CsLiZn₂Br₆ in I4/mcm by r²SCAN+rVV10 → bulk modulus 11 GPa
TlCuO in I4/mmm, non-spin-polarized by HSE06 → volume 20 Å³/atom
GaCrReO₆ in P4₂nm by r²SCAN+rVV10 → largest atomic moment 2.33 μB, magnetisation 0.00 T, lead of parallel spins over the best other order -9 meV per magnetic atom
Tm₂Te₃ in R-3m, non-spin-polarized by r²SCAN+rVV10 → bulk modulus 28 GPa
CsCdI₃ in P-1 by HSE06 → volume 58 Å³/atom
TbCo₂Si₂ in I4/mmm by PBE → density 7.49 g/cm³, energy above competing phases -81 meV/atom, states at Fermi level 0.57 per eV per atom
CsTlHfO₃ in Cmcm by DD-r²SCANH with spin-orbit coupling → excess of the least direct gap over the band gap by DD-r2SCANH 0.03 eV
CaGeF₆ in Pna2₁ by r²SCAN → density 3.51 g/cm³, energy above competing phases 22 meV/atom, cohesive energy 4.68 eV/atom
K₂NaCrAs₂ in Ibam by r²SCAN → largest atomic moment 3.16 μB, magnetisation 0.21 T, size of the spin polarisation at Fermi level 100 %, lead of parallel spins over the best other order 3 meV per magnetic atom
Lu₃BO₆ in Cmc2₁ by r²SCAN+rVV10 → density 9.25 g/cm³, energy above competing phases 59 meV/atom, cohesive energy 7.31 eV/atom
Al₃CrO₆ in P-1 by r²SCAN+U → volume 9 Å³/atom
NdMnNiGe₂ in P4/nmm by r²SCAN (remark: 4f moments left out) → magnetic moment 0.0 μB/atom
Mn₃AuN in Pm-3m by r²SCAN → volume 13 Å³/atom
Pt₂TiGa in P6₃/mmc by r²SCAN → density 13.18 g/cm³, energy above competing phases -3 meV/atom, cohesive energy 5.62 eV/atom, states at Fermi level 0.48 per eV per atom
RaAc2AgO5 in P4/mbm by r²SCAN (remark: the crystal is unstable) → energy to give off O2 0.03 eV per molecule
BaTaWO₆ in F-43m by r²SCAN → magnetic moment 0.0 μB/atom
LiVPO₄ in Cmcm by r²SCAN+U → formation energy -2.6 eV/atom
Cs3LiCl4 in Amm2 by r²SCAN+rVV10 → formation energy -2.2 eV/atom
HoRuB₂ in Pnma by PBE → volume 12 Å³/atom
Ti₃Ni₃Sb₄ in I-43d by r²SCAN+rVV10 → bulk modulus 127 GPa
Cs₃NiSiO₅ in P2₁/m by r²SCAN+U → formation energy -2.0 eV/atom
LiLuO₂ in Fd-3m by HSE06 → formation energy -2.9 eV/atom
BaAg₄TeSe₂ in R-3m by r²SCAN+rVV10 → shear modulus 9 GPa, Young's modulus 24 GPa
IrPSe in Pca21, start: HSE06 by GW (G₀W₀@HSE06) → theoretical band gap 2.1 eV
Sr₂PtIrO₅ in P4/mmm by r²SCAN → volume 14 Å³/atom
Na2PbI4 in Cmmm by HSE06 → theoretical band gap 3.6 eV
AgBiCdO₄ in P2/m by r²SCAN+rVV10 → volume 17 Å³/atom
CsScMo₂O₈ in P-3m1 by HSE06 → formation energy -2.5 eV/atom
Mn₄FeIr in P4/mmm by r²SCAN → density 9.58 g/cm³, energy above competing phases 39 meV/atom, cohesive energy 4.32 eV/atom, states at Fermi level 0.48 per eV per atom
Lu₃PbB in Pm-3m by r²SCAN → formation energy -0.5 eV/atom
Au₃Zn in I4/mmm by r²SCAN → theoretical band gap 0.0 eV
Nb₆InSn in Pm-3 by PBE → formation energy -0.1 eV/atom